WSeS (P-3m1), sheet, 3 layers by PBE+D3(BJ) -> mean nearest-neighbour (NN) spacing 2.453 Å, z_max − z_min of the atomic positions 15.75 Å, mean interlayer spacing ⟨d⟩ 6.246 Å
TaInS2 (P-6m2), (11-20) surface, 6.7 Å film by GGA-PBE -> mean nearest-neighbour (NN) spacing 2.527 Å, film thickness t from the outermost nuclear positions 5.103 Å, shortest interatomic distance 2.351 Å
KO₃Cl phase II (#160), (112̄0) surface, 17.1 Å film by r2SCAN meta-GGA -> mean nearest-neighbour (NN) spacing 1.757 Å, film thickness t from the outermost nuclear positions 16.11 Å, shortest interatomic distance 1.490 Å
Al2PSb (P3m1), (11-20) surface, 8.2 Å film by GGA-PBEsol -> mean nearest-neighbour (NN) spacing 2.416 Å, film thickness t from the outermost nuclear positions 7.288 Å, shortest interatomic distance 2.316 Å
BiSb₃Te₆ (#8), free-standing 2D crystal, 1 layer by PBE+D3(BJ) -> mean nearest-neighbour (NN) spacing 2.861 Å, z_max − z_min of the atomic positions 3.915 Å, a-axis lattice constant 4.291 Å, b 23.87 Å
TiMgB₄ (#191), (112̄0) surface, 9.0 Å film by DFT-LDA -> mean nearest-neighbour (NN) spacing 1.908 Å, film thickness t from the outermost nuclear positions 7.933 Å, shortest interatomic distance 1.587 Å
NbTa₂N₃ (#189), (101̄0) surface, 13.3 Å film by GGA-PBE -> mean nearest-neighbour (NN) spacing 2.180 Å, film thickness t from the outermost nuclear positions 11.63 Å, shortest interatomic distance 2.045 Å
SnO (stannous oxide) (#31), free-standing 2D crystal, 1 layer by PBE+D3(BJ) -> mean nearest-neighbour (NN) spacing 2.138 Å, z_max − z_min of the atomic positions 2.658 Å, a-axis lattice constant 3.358 Å, b 3.971 Å
rutile germania, (101) surface, 4.8 Å film by DFT-LDA -> mean nearest-neighbour (NN) spacing 1.737 Å, film thickness t from the outermost nuclear positions 4.137 Å, shortest interatomic distance 1.730 Å
alpha-zirconium monosilicide, (100) surface, 10.4 Å film by GGA-PBEsol -> mean nearest-neighbour (NN) spacing 2.559 Å, film thickness t from the outermost nuclear positions 8.831 Å, shortest interatomic distance 2.427 Å
SnPtS4 (C2/m), sheet, 2 layers by r²SCAN+D3(BJ) -> mean nearest-neighbour (NN) spacing 2.422 Å, z_max − z_min of the atomic positions 8.497 Å, mean interlayer spacing ⟨d⟩ 5.694 Å
In (I4/mmm), (001) surface, 6.5 Å film by GGA-PBEsol -> mean nearest-neighbour (NN) spacing 3.299 Å, film thickness t from the outermost nuclear positions 4.457 Å
MnSiSb₂ (#156), (112̄0) surface, 4.0 Å film by GGA-PBEsol -> mean nearest-neighbour (NN) spacing 2.548 Å, film thickness t from the outermost nuclear positions 3.047 Å, shortest interatomic distance 2.504 Å
Zr₂O₂STe (#4), (100) surface, 17.4 Å film by DFT-LDA -> mean nearest-neighbour (NN) spacing 2.253 Å, film thickness t from the outermost nuclear positions 16.67 Å, shortest interatomic distance 1.904 Å
FeCo (#65), (010) surface, 4.0 Å film by GGA-PBE -> mean nearest-neighbour (NN) spacing 2.397 Å, film thickness t from the outermost nuclear positions 2.070 Å, shortest interatomic distance 2.335 Å
BeGePAs (#160), (112̄0) surface, 5.6 Å film by GGA-PBEsol -> mean nearest-neighbour (NN) spacing 2.220 Å, film thickness t from the outermost nuclear positions 4.283 Å, shortest interatomic distance 2.141 Å
Al₄PtCoRu₂ (#123), (110) surface, 6.3 Å film by GGA-PBEsol -> mean nearest-neighbour (NN) spacing 2.509 Å, film thickness t from the outermost nuclear positions 4.374 Å, shortest interatomic distance 2.397 Å
YNi₂B₂C (yttrium nickel borocarbide) (#139), (100) surface, 5.3 Å film by GGA-PBEsol -> mean nearest-neighbour (NN) spacing 1.819 Å, film thickness t from the outermost nuclear positions 3.712 Å, shortest interatomic distance 1.451 Å
La₂Na₂Sb₂O (#44), (100) surface, 11.7 Å film by GGA-PBE -> mean nearest-neighbour (NN) spacing 2.702 Å, film thickness t from the outermost nuclear positions 9.651 Å, shortest interatomic distance 2.199 Å
Ga₃PSb₂ (#119), (100) surface, 4.2 Å film by GGA-PBE -> mean nearest-neighbour (NN) spacing 2.491 Å, film thickness t from the outermost nuclear positions 4.021 Å, shortest interatomic distance 2.300 Å
Cu2Sb-type manganese aluminum germanide (#129), (100) surface, 9.6 Å film by GGA-PBEsol -> mean nearest-neighbour (NN) spacing 2.477 Å, film thickness t from the outermost nuclear positions 8.021 Å, shortest interatomic distance 2.435 Å
InSc₃N₄ (#139), (100) surface, 9.0 Å film by r2SCAN meta-GGA -> mean nearest-neighbour (NN) spacing 2.210 Å, film thickness t from the outermost nuclear positions 6.941 Å, shortest interatomic distance 2.182 Å
Sn₂GeSb₆Se₆Te₆, free-standing 2D crystal by GGA-PBE -> mean nearest-neighbour (NN) spacing 2.889 Å, z_max − z_min of the atomic positions 11.20 Å, a-axis lattice constant 7.267 Å, average distance from Ge to its 3 nearest neighbors 2.624 Å, average distance from Sn to its 3 nearest neighbors 2.826 Å
Zr3Ta2C5 (R-3m), (100) surface, 11.2 Å film by GGA-PBE -> mean nearest-neighbour (NN) spacing 2.174 Å, film thickness t from the outermost nuclear positions 10.38 Å, shortest interatomic distance 2.027 Å